Computed values

When Sn substituting for Sb (next to 1 Al and 3 In) in InAlAsSb (R3m) (1 in 8) is calculated with DFT-PBEsol (remark: doubtful: the moment doesn't fit the electron count, so bands are partly filled on this k-mesh), the calculated energy gap between occupied and unoccupied states is 0.000 eV.
When Ge_Se× (site 1 of 3) in SnGe₇Se₃Te₅ (Pm) (32-atom host supercell, chemical potentials taken from the elemental phases) is calculated with DFT (r2SCAN), the formation energy is 1.76 eV.